Calculated properties

formula & space group & case & method & strain normal to the (001) plane [%] \\
\hline
Mo$_{3}$P & I-42m & -3.6% (001) biaxial strain & DFT-r2SCAN & 3.766 \\
GaN$_{5}$O$_{14}$ & I-4 & +1.5% (001) biaxial strain & r2SCAN+D3(BJ) & -1.292 \\
FeMn$_{3}$Zn$_{4}$ & P4/mmm & +1% (001) biaxial strain & DFT-PBEsol & -1.380 \\
tetragonal HfSnTe₄ & I4̄, no. 82 & (001) biaxial strain, ε = +2.4% & DFT-PBE & -2.252 \\
ordered Cd$_{0.2}$Zn$_{0.8}$Se & I-4m2 & +2.4% (001) biaxial strain & DFT-PBE & -2.858 \\
Ta$_{2}$WMo$_{2}$ & I4mm & -0.75% (001) biaxial strain & DFT-PBEsol & 0.579 \\
ordered Ba$_{0.5}$Sr$_{0.5}$HfO$_{3}$ & P4/mmm & +0.8% (001) biaxial strain & DFT-PBE & -0.357 \\
Ba$_{2}$TiSnO$_{6}$ & P4/mmm & -0.5% (001) biaxial strain & DFT-PBE & 0.346 \\
PdSe & P4$_{2}$/m & -1.5% (001) biaxial strain & DFT-PBE & 1.560 \\
ZnCu2 & I4/mmm & +1% biaxial strain in the (001) plane & DFT-PBE & -1.919 \\
tetragonal AgNbO$_{3}$ & - & +1% (001) biaxial strain & DFT-PBEsol & -0.435 \\
Sn$_{5}$MgO$_{6}$ & P4mm & +0.8% (001) biaxial strain & r2SCAN+D3(BJ) & -0.701 \\
Zr$_{2}$Ir & I4/mcm & +0.5% (001) biaxial strain & DFT-r2SCAN & -0.370 \\
NbMoRu$_{6}$ & P4/mmm & +1% (001) biaxial strain & DFT-r2SCAN & -1.058 \\
Sr$_{2}$TiNbO$_{6}$ & P4/mmm & +2.25% (001) biaxial strain & DFT-PBE & -1.161 \\
ordered Ni$_{3}$Ga$_{0.5}$Al$_{0.5}$ & P4/mmm & -2% (001) biaxial strain & DFT-PBEsol & 2.518 \\
MnCoPd$_{3}$Ni$_{3}$ & P-4m2 & +0.5% (001) biaxial strain & DFT-PBEsol & -0.571 \\
EuTa$_{2}$O$_{6}$ & P4/mmm & -1.6% (001) biaxial strain & DFT-PBE & 1.001 \\
AlGaP2 & P-4m2 & -3% biaxial strain in the (001) plane & DFT-PBEsol & 2.820 \\
Pb$_{2}$ZrSnO$_{6}$ & I4mm & +1% (001) biaxial strain & DFT-PBE & -0.780 \\
Cu2HgSnSe4 & I-4 & +2% biaxial strain in the (001) plane & DFT-PBE & -2.595 \\
BaLaCo$_{2}$O$_{6}$ & P4/mmm & -1% (001) biaxial strain & DFT-PBEsol & 1.252 \\
MnFeCo$_{3}$Ni$_{3}$ & P-4m2 & -1% (001) biaxial strain & DFT-PBE & 1.282 \\
Cu$_{2}$TlTe$_{2}$ & I4/mmm & -0.5% (001) biaxial strain & DFT-PBE & 0.469 \\